Simulation summary

* Ca2CdBr6 [C2/m]: r2SCAN+D3(BJ) mean distance from Br to its 3 nearest neighbours 2.859 Å
* triclinic Br4 Cl2 Li2 Re1 [#2]: r2SCAN+rVV10 (remark: not the ground state) mean distance from Br to its 3 nearest neighbours 2.632 Å
* monoclinic Ba1 Br2 Ca2 I4 [#5]: r²SCAN mean distance from Br to its 3 nearest neighbours 3.017 Å, mean distance from I to its 3 nearest neighbours 3.250 Å
* monoclinic Br3 I1 O4 Y4 [#8]: r2SCAN+D3(BJ) mean distance from Br to its 3 nearest neighbours 2.925 Å, mean distance from I to its 3 nearest neighbours 3.123 Å